- Mg2ScZrAu2Cu2 (P-4m2): HSE06 calculated band-gap energy 0.00 eV
- RbNaSn<sub>2</sub>Cl<sub>6</sub> (R3), with the lattice vectors of KNaSn<sub>2</sub>Cl<sub>6</sub>: PBEsol calculated band-gap energy 2.26 eV
- HgZnSe2 (P63mc): HISS calculated band-gap energy 1.09 eV
- SrMg2Se3 (Immm): PBEsol calculated band-gap energy 1.82 eV